Calculated properties

Formula & Space group & System & Method & Remark & Result & observed \\
\hline
ordered Cd$_{0.75}$Hg$_{0.25}$S$_{0.75}$Se$_{0.25}$ & Cm & - & HSEsol & - & effective mass of electrons 0.11 m0 & - \\
Ti3VSi2Ge2 & Pmmm & neutral V-on-Ti antisite (site 2 of 3), 32-atom cell & r²SCAN+D3(BJ) & - & electronic density of states near the Fermi level (within about 0.4 eV) 0.597 states/eV per atom & - \\
Sc$_2$K$_2$As$_2$O & I4/mmm & neutral As$_{i}$, 35-site supercell & DFT-PBEsol & - & electronic density of states near the Fermi level (within about 0.4 eV) 0.169 states/eV per atom & - \\
HgMoNi2 & P4/mmm & - & PET-OMat-S (machine-learned potential) & - & polycrystalline shear modulus in the Voigt-Reuss-Hill approximation 58.35 GPa; isotropic Young's modulus in the Voigt–Reuss–Hill (VRH) scheme 156.5 GPa; elastic stiffness constant C$_{11}$ 271.8 GPa; elastic stiffness constant C$_{12}$ 116.0 GPa; elastic stiffness constant C$_{13}$ 125.2 GPa; elastic stiffness constant C$_{33}$ 206.2 GPa & - \\
Hf2MnIr & P4/mmm & (110) surface, 9.0 Å film & DFT-HSE06 & - & magnetization M 0.45 Bohr magnetons per atom & - \\
SnHgCu$_2$Se$_3$Te & Cm & neutral Va$_{Sn}$, 32-site supercell & r²SCAN+SOC & - & electronic density of states near the Fermi level (within about 0.4 eV) 0.476 states/eV per atom & - \\
TlRbI$_2$ & R$\bar{3}$m & Cd$_{Tl}$, 1/7 substitution & DFT (LDA) & - & net μ$_{spin}$ per cell 0.987 μB; maximum site-projected spin moment 0.293 μB & - \\
ordered AlP$_{0.2}$As$_{0.4}$Sb$_{0.4}$ & R3m & neutral Va$_{Al}$ (site 4 of 5), 70-site supercell & r²SCAN0 & - & theoretical largest energy gap near the Fermi level 0.877 eV; maximum site-projected spin moment 0.363 μB & - \\
Ca3Pt2In3 & P-62m & (10-10) surface, 19.1 Å film & DFT-HSE06 & doubtful & electronic density of states near the Fermi level (within about 0.2 eV) 0.464 states/eV per atom & - \\
BiIn$_4$ & C2/m & - & DFT (LDA) & - & theoretical E$_{gap}$ 0.00 eV & - \\
Co$_2$B$_2$O$_5$ & P$\bar{1}$ & Cr$_{Co}$ (site 2 of 2), 1/8 substitution & DFT-PBEsol & doubtful: two programs disagree under PBEsol & maximum site-projected spin moment 2.477 μB & - \\
InAgP$_2$Se$_6$ & P$\bar{3}$1c & 2D slab, 2L & r²SCAN+rVV10 & - & theoretical E$_{gap}$ 1.20 eV & - \\
Zr5Se4 & I4/m & (110) surface, 21.9 Å film & DFT-r2SCAN & - & surface energy per unit area 0.56 J/m² & - \\
Sr4O3 & P-43m & - & AM05 & - & atomic volume 25.8 Å^3/atom & - \\
V$_5$Si & Cmmm & (100) slab, 8.1 Å thick film & DFT-HSE06 & - & work function φ 4.91 eV & - \\
NiRb$_2$S$_2$ & - & (010)-cut slab, film thickness ~11 Å, plane indexed on the ordered lattice, Se replacing the outermost S atoms & DFT-r2SCAN & - & E$_{vac}$ − E$_{VBM}$ 3.67 eV & - \\
Zr$_5$HfC$_3$O$_2$ & Cm & - & DFT-PBEsol & - & transverse sound velocity v$_t$ of the polycrystalline aggregate 3.883 km/s; elastic-constant Debye temperature T$_D$ 541.0 K & - \\
GaAlSSe2 & Cc & (010) surface, 23.0 Å film & DFT-HSE06 & - & E$_{vac}$ − E$_{VBM}$ 6.59 eV & - \\
VTiHfSi$_2$Ge & Pmmn & - & PET-OMat-S (machine-learned potential) & - & atomic volume 15.6 Å^3/atom & - \\
ordered AlP$_{0.5}$As$_{0.5}$ & P$\bar{4}$m2 & neutral Va$_{As}$, 32-site supercell & WC & - & net μ$_{spin}$ per cell 0.926 μB; maximum site-projected spin moment 0.130 μB & - \\
GaZnNb & P4/nmm & - & DFT-r2SCAN & - & a 3.690 angstrom; c 6.841 angstrom; calculated density 8.128 g/cm^3; average nearest-neighbor distance 2.581 angstrom; shortest interatomic contact 2.566 angstrom & - \\
ZnTe & F$\bar{4}$3m & (110) slab, 4.3 Å thick film & HSE06@PBE & - & theoretical E$_{gap}$ 3.20 eV & bulk ZnTe (F-43m): band gap = 2.26 eV (bulk) \\
Ti12CO3N2 & Cmm2 & - & DFT-r2SCAN & - & mean interatomic distance between oxygen and its 6 nearest neighbouring atoms 2.086 angstrom & - \\
PtV$_2$ & I4/mmm & (101) slab, 12.9 Å thick film & HSE12 & - & theoretical E$_{gap}$ 0.00 eV & - \\
Bi$_2$NiAu & P$\bar{3}$m1 & (10$\bar{1}$0) slab, 11.3 Å thick film & vdW-DF3-opt1 & doubtful: it includes the strain energy of another functional's geometry & surface energy per unit area 0.74 J/m² & - \\
Mo$_3$B$_2$ & P4/mbm & Nb$_{Mo}$ (12-fold site), 1/18 substitution & DFT-HSE06 & doubtful: it includes the strain energy of another functional's geometry & substitution energy -0.41 eV & - \\
CdZn$_2$O$_3$ & Cmc2$_1$ & - & DFT-r2SCAN & - & polycrystalline shear modulus in the Voigt-Reuss-Hill approximation 31.44 GPa; isotropic Young's modulus in the Voigt–Reuss–Hill (VRH) scheme 87.52 GPa; excess enthalpy over a mechanical mixture of P63mc ZnO and P63mc CdO -1.234 meV atom⁻¹; Poisson's ratio ν$_H$ in the Hill approximation 0.392; longitudinal wave speed c$_L$ in a polycrystal 5.360 km/s; transverse sound velocity v$_t$ of the polycrystalline aggregate 2.261 km/s & - \\
Pd$_5$LaCaAs$_2$ & P4/mmm & neutral As$_{Pd}$ (12-fold site), 36-atom supercell, elemental reference states & MACE-MPA-0 (machine-learned potential) & - & defect formation enthalpy ΔH$_f$ 0.65 eV & - \\
RuCrTa$_2$ & Fm$\bar{3}$m & Cu$_{Ru}$, 1/8 substitution & TM & - & electronic density of states near the Fermi level (within about 0.4 eV) 0.434 states/eV per atom & - \\
MnB$_4$ & - & (010)-cut slab, approximately 11 Å thick & DFT-PBEsol & doubtful & magnetization M 0.07 Bohr magnetons per atom & - \\
TiSc$_5$As$_6$ & C2/m & (010) slab, 17.0 Å thick film & BEEF-vdW & - & electronic density of states near the Fermi level (within about 0.2 eV) 0.298 states/eV per atom & - \\
Sn$_{10}$Au$_4$Ni & R$\bar{3}$m & (10$\bar{1}$1) slab, 7.9 Å thick film & WC & doubtful: it includes the strain energy of another functional's geometry & surface energy per unit area 0.75 J/m² & - \\